Calculations on the reaction Ti(N(CH3)2)3(Cp)* + H* → Ti(N(CH3)2)2(Cp)* + HN(CH3)2* on Si-terminated TiSi(210) (axes b < c < a) with harmonic transition-state theory on RPBE//rev-vdW-DF2 (remark: only an estimate, as no saddle converged; further bonds break past the saddle) yield a log10(kf/s⁻¹) at 200 °C, per site at unit coverages of -9.1, a log10(kf/s⁻¹) at 300 °C, per site at unit coverages of -5.3, a log10(kf/s⁻¹) at 400 °C, per site at unit coverages of -2.7 and a log10 of the reverse rate constant in s⁻¹ at 300 °C, per site at unit coverages of -10.2.
With HSE06, we obtain for Zn on Si's site in 3C-SiC (F-43m) (3C polytype, charge +1, spin 3/2, about Td symmetry, nucleus: Si with 4 C at 1.88 to 1.89 Å, 3.59 Å from the atom with the most spin, mean of 6 alike) (remark: the isotropic part lacks core polarization) a ²⁹Si Fermi contact term of 0.61 MHz and a silicon-29 dipolar hyperfine coupling constant (A∥ − A_iso)/2 of -0.12 MHz.
With ωB97M-V/C-PCM//B3LYP-D4, we obtain for breaking of the Si-O bond of Si(OH)3-OH by the OH⁻ anion in aqueous medium (2 extra explicit H2O, [etchant] = 1 M, associative pathway) (remark: this method missed its lab check; the change with temperature is unreliable) a log10 of the per-bond transition state theory rate in s⁻¹ at 80 °C in 1 M etchant of 6.3.
Calculations on interstitial iron in zinc-blende GaAs (charge +1, spin 3/2, about C3v symmetry, nucleus: Ga with 4 As at 2.45 to 2.47 Å, 4.74 Å from the atom with the most spin, mean of 3 alike) with HSE06 (remark: the isotropic part lacks core polarization) yield an A_iso(⁶⁹Ga) of 5.55 MHz and a b(⁶⁹Ga) (axial hf term, A∥ = a + 2b) of 0.42 MHz.
With r²SCAN+rVV10, we obtain for the band of the scissor of CH2 bonded to C and N (mixed with the antisymmetric deformation of CH3 bonded to C; antisymmetric deformation of CH3 bonded to N; 3 modes per cell) at the reacting site after the step O-H* + Hf(NEtMe)4 → O-Hf(NEtMe)3* + HNEtMe on dimerized Ge(100)-(2×1) slab with one Ge–OH and one Ge–H bond per dimer (all Ge–OH on the same side of the row) (cell area 1.3 nm²) (remark: not checked against measurements; the product may have lower forms) an IR intensity per cell with the field normal to the surface of 1.1 km/mol.
Calculations on gaseous SnH3(hmds)⁻ (doublet, anion of: (bis(trimethylsilyl)amido)trihydridotin) with ωB97X-D3(BJ) yield a vibrational zero-point energy of 6.718 eV.
With TASK on r²SCAN geometries, we obtain for SiGe (F-43m) with Zn on 1.56% of the Si sites (3.7×10²⁰ cm⁻³) (ordered alloy, periodic array of neutral dopants, at the undoped r2SCAN lattice, no spin-orbit coupling) (remark: the same calculation in HSE06 missed its lab check) a computed bandgap shift of the undoped host with the same number of holes and a uniform compensating background of 0.018 eV, an optical effective mass of the undoped host with the same number of holes in a jellium background of 0.294 mₑ and a bare plasma frequency ωp of the pristine host at equal hole density in a uniform neutralising background of 1.85 eV.
Calculations on an O vacancy near the interface of SiO2 on Si(110) (2.6 Å into the amorphous SiO2 from interface 1, total charge 0, reaction: Si-Si + H2 → Si-H + H-Si) with HISS (remark: one path at one site in one model; may include a change elsewhere in the stack; not checked against measurements) yield a ΔE‡ (forward) of 2.29 eV, an activation energy of the reverse reaction of 3.27 eV and an energy of reaction (final minus initial state) of -0.97 eV.
Calculations on the reaction Al(CH3)Cl* → Al(CH3)* + Cl* on Al-terminated D023-ZrAl3(110) with harmonic transition-state theory on RPBE//rev-vdW-DF2 yield a log10 of the forward rate constant in s⁻¹ at 200 °C of 11.7, a log10 of the forward rate constant in s⁻¹ at 300 °C of 11.9, a log10 of the forward rate constant in s⁻¹ at 400 °C of 12.0 and a log10 of the reverse rate constant in s⁻¹ at 300 °C, per site at unit coverages of 10.8.
Calculations on an O atom (bonded to 1 Ga and 3 Zn; 3.08 Å from the defect) at interstitial H (charge -1; as a hydroxyl; nearest metals Ga at 2.3 Å, Zn at 2.4 Å, Zn at 2.6 Å, Zn at 2.7 Å and Zn at 2.9 Å) in amorphous Ga-Zn oxide (Ga:Zn = 1:1) with HSE06 on r²SCAN geometries (remark: such values missed their lab check; a learned potential made the glass; metals trap two of the electrons; the sign means little, as η is near 1) yield a nuclear quadrupole coupling constant C_Q of ¹⁷O of 1.73 MHz.
With r²SCAN with semicore states, we obtain for a Zn atom (bonded to 4 O at 1.91 to 2.03 Å) in a-In–Ga–Zn–O with cation ratio In:Ga:Zn = 2:3:1 (sample 6, generated by quenching, no defect introduced) (remark: such values missed their lab check; a learned potential made the glass) a ⁶⁷Zn NMR quadrupolar coupling parameter C_Q of 12.6 MHz.
With r²SCAN, we obtain for interstitial hydrogen paired with yttrium substituting for aluminum in alpha-Al2O3 (R-3c) (q = +1) a Bader effective charge of an individual O atom at a distance of 3.5 Å from the defect center of -1.67 e, a Bader effective charge of an individual Al atom at a distance of 3.9 Å from the defect center of 2.51 e, a Bader effective charge of an individual O atom at a distance of 4.0 Å from the defect center of -1.68 e and a Bader effective charge of an individual O atom at a distance of 4.3 Å from the defect center of -1.67 e.